Calculated properties

PtCuZn (space group Imm2) / r2SCAN meta-GGA / partial DOS of Pt 5d states at E$_F$ per eV and Pt atom: 0.22 / partial DOS of Cu 3d states at E$_F$ per eV and Cu atom: 0.11 / partial DOS of Zn 3d states at E$_F$ per eV and Zn atom: 0.010
Na2Sr3PaS6 (space group C2/m) / r2SCAN+rVV10 / net spin moment: 0.08 μB per atom
YPt$_2$Au (space group I-4m2, No. 119) / r2SCAN meta-GGA / average volume per atom: 18.0 A^3/atom
BaLaIn (space group P4/nmm, No. 129) / r2SCAN meta-GGA (remark: metallic, and in good metals electrons carry most of the heat) / bulk-to-shear modulus ratio: 2.39 / longitudinal elastic wave velocity (v$_l$): 2.55 km s⁻¹ / transverse acoustic velocity: 1.32 km s⁻¹ / Debye sound velocity v$_D$: 1.48 km s⁻¹ / Debye temperature θ$_D$: 128 K / minimum phonon thermal conductivity: 0.24 W m-1 K-1
ScMg2Rh (space group I4/mmm) / r2SCAN meta-GGA / mean Bader effective charge Q$_B$ of Sc: 1.41 e / mean Bader effective charge Q$_B$ of Mg: 0.60 e / mean Bader effective charge Q$_B$ of Rh: -2.60 e
TiV4Mn5 (space group P4/mmm) / r2SCAN meta-GGA / magnetic moment on the titanium atom: -0.89 μ_B
Gd6BiO12 (space group R-3) / r2SCAN meta-GGA / C15: -12.5 GPa
Pd$_5$PtSb$_2$ (space group Pbam, No. 55) / r2SCAN meta-GGA / average volume per atom: 16.3 A^3/atom
AgAuGa$_2$Te$_4$ (space group I-4, No. 82) / r2SCAN+rVV10 / number of electrons in occupied 4p states per Ga atom: 1.9 / number of electrons in occupied 5s states per Te atom: 1.7 / normalized first moment of the occupied Te 5s projected density of states about the VBM: -11.76 eV / number of electrons in occupied 5p states per Te atom: 4.4 / normalized first moment of the occupied Te 5p projected density of states about the VBM: -3.21 eV
Zr$_5$Ge$_3$ (space group I4/mcm, No. 140) / r2SCAN meta-GGA (remark: metallic, and in good metals electrons carry most of the heat) / bulk-to-shear modulus ratio: 1.66 / longitudinal elastic wave velocity (v$_l$): 5.69 km s⁻¹ / transverse acoustic velocity: 3.29 km s⁻¹ / Debye sound velocity v$_D$: 3.65 km s⁻¹ / Debye temperature θ$_D$: 402 K / minimum phonon thermal conductivity: 0.93 W m-1 K-1
Ti$_6$ZnIn (space group Pm-3, No. 200) / r2SCAN meta-GGA / rigidity modulus: 68.7 GPa / E-modulus: 170 GPa / Poisson ratio: 0.24 / density: 5.69 g cm⁻³ / bulk modulus of elasticity: 108 GPa / A^U: 0.09
C12H12N2O2S2Zn (space group Fdd2) / r2SCAN+rVV10 / nearest-neighbour H–C distance: 1.08 Å / nearest-neighbour C–O distance: 1.30 Å / nearest-neighbour N–C distance: 1.36 Å / nearest-neighbour C–S distance: 1.73 Å / nearest-neighbour Zn–O distance: 1.96 Å
AgAuZn (space group Imm2, No. 44) / r2SCAN meta-GGA / partial DOS of Ag 4d states at E$_F$ per eV and Ag atom: 0.039 / partial DOS of Au 5d states at E$_F$ per eV and Au atom: 0.061 / partial DOS of Zn 3d states at E$_F$ per eV and Zn atom: 0.005
BaCu2GeS4 (space group I222) / r2SCAN meta-GGA / electron band mass: 0.46 m_0
Pb$_7$TeO$_{13}$ (space group R3m, No. 160) / r2SCAN shifted to the HSE06 gap / calculated excess of the optical onset over the energy gap: 0.53 eV / photon energy at which the direct absorption coefficient reaches 10 μm⁻¹: 3.58 eV / absorption coefficient at 589 nm from direct transitions: 0.00 per μm / limiting efficiency of a 0.5-micrometre-thick solar cell based on the direct absorption spectrum: 7.5 %
YZnGa$_3$ (space group C2, No. 5) / r2SCAN meta-GGA / ρλ along the worst axis: 32.1 ×10⁻¹⁶ Ω m²